First-principles data

Task: estimate the MACE-MPA-0 (machine-learned potential) result for Rh$_3$Pt$_2$Co$_2$ in No. 160.
Answer: bulk modulus B$_0$ 239 GPa

Q: What does DFT (PBEsol) give for ZrY$_2$O$_2$ in No. 139?
A: The average volume per atom is 21.2 A^3/atom.

Task: estimate the SevenNet-0 (machine-learned potential) result for Cu$_3$FeTa$_4$ in No. 123 (fixed Zr$_4$FeCu$_3$ cell) (remark: doubtful: it relaxed to a cell whose proportions differ from the given one's by over 8%).
Answer: C$_{44}$ 53.46 GPa, Poisson's ratio (Voigt–Reuss–Hill average) 0.400, polycrystalline P-wave velocity 3.624 km s⁻¹, transverse acoustic velocity v$_T$ in polycrystalline form 1.477 km s⁻¹ and Debye temperature Θ$_D$ from the average sound velocity 193.2 K

Task: estimate the PBEsol+DMFT result for PtPd$_2$CoTe$_6$ in No. 148 (under an applied pressure of 1 GPa).
Answer: largest paramagnetic-state d-shell local moment at long times 0.177 μB, largest instantaneous d-shell magnetic moment 1.363 μB and ratio of the quasiparticle effective mass to the band mass 1.117